Simulation summary

compound & space group & system & method & remark & result \\
\hline
Mn5 Nb4 V1 (110) surface & P4/mmm & 4.2 Å thick & r²SCAN+rVV10 & doubtful & density of states within about 0.2 eV of the Fermi level 0.847 states/eV per atom; spin polarisation near the Fermi level -22.55 %; largest spin moment on one atom 3.173 μB \\
Ag4 Sn1 (110) surface & I4/m & 4.6 Å thick & PBEsol & doubtful & density of states within about 0.2 eV of the Fermi level 0.433 states/eV per atom \\
Nb2 Ru1 (11-20) surface & P-3m1 & 9.0 Å thick & vdW-DF2 & - & density of states within about 0.2 eV of the Fermi level 0.944 states/eV per atom \\
Al1 In1 Sc1 & - & film with its surfaces parallel to the (11-20) planes, ≈14 Å thick, Al → Mg substitution at the outermost Al sites & LDA & - & density of states within about 0.2 eV of the Fermi level 0.620 states/eV per atom \\
Ru1 V3 (001) surface & Cmcm & 8.4 Å thick & r2SCAN & - & density of states within about 0.2 eV of the Fermi level 0.998 states/eV per atom \\
Ga2 In1 Ni2 & P-3m1 & - & mBEEF & - & density of states within about 0.2 eV of the Fermi level 0.305 states/eV per atom \\
Ca2AuGa & P4/mmm & (110) surface, 7.6 Å film & LDA & - & density of states within about 0.2 eV of the Fermi level 0.708 states/eV per atom \\
Cu2 La1 Si2 Y1 (11-20) surface & P-3m1 & 8.3 Å thick & PBEsol & doubtful: the cells may differ in a second way, such as a distortion that only some of them made, so their differences needn't come from the stated change & density of states within about 0.2 eV of the Fermi level 0.428 states/eV per atom \\